Simulation summary

Formula & Method & Remark & Result \\
\hline
HCOOH(a) → HCO(a) + OH(a) on the rhodium (111) surface & harmonic transition-state theory on optB88-vdW//rev-vdW-DF2 & the same calculation in rev-vdW-DF2 missed its lab check on barriers & log10 of the forward rate coefficient in s⁻¹ at 200 °C 7.2; log10 of the forward rate coefficient in s⁻¹ at 300 °C 8.0; log10 of the forward rate coefficient in s⁻¹ at 400 °C 8.6; 300 °C reverse rate constant per site at unit coverages, log10(k/s⁻¹) 8.1; log10 of the reactive sticking coefficient at 300 °C -1.9 \\
reaction TiCp2* + H* → Ti(Cp)* + CpH* on Al-terminated Al3Ti(110) & harmonic transition-state theory on optB88-vdW//rev-vdW-DF2 & the same calculation in rev-vdW-DF2 missed its lab check on barriers; a bond is so stretched that an adsorbate may be little more than its pieces; a lower path, on which other bonds change too, may exist; the barrier may be far too high, as the path may not begin at the reactant's lowest pose; the path may not begin at the reactant's pose; DFT didn't follow the whole path & log10 of the forward rate coefficient in s⁻¹ per surface site at 200 °C, for unit coverages of the reactants 4.2; log10 of the forward rate coefficient in s⁻¹ per surface site at 300 °C, for unit coverages of the reactants 5.6; log10 of the forward rate coefficient in s⁻¹ per surface site at 400 °C, for unit coverages of the reactants 6.7 \\